BF3 adsorbed on TiN(111), with a full layer of O in the places of the next N, and H on one O in three (coverage 1.08 per nm², intact) was studied in vdW-DF2 (remark: an idealized termination), where its shortest B(adsorbate)-O(surface) bond length equals 1.56 Å.